First-principles data

Compound	System	Method	Volume per cation site at the transition state [Å^3]	(c/a)_TS	Calculated bandgap energy (at the transition state) [eV]
w-AlN with 6.25% Si and 2.08% compensating vacancies on the cation sublattice	(0001) film, equibiaxial strain +2%, one SQS realization (Al44Si3N48), lowest unconstrained path found for polarization switching in 48 f.u.	r²SCAN+rVV10	21.35	1.567	3.2